gas-phase ligand-exchange reaction ZrCl4 + Ga(CH3)3 → Zr(CH3)Cl3 + Ga(CH3)2Cl by CCSD(T)//ωB97X-D3(BJ) (remark: not checked against measurements) → ΔrH(298 K) 39.8 kJ/mol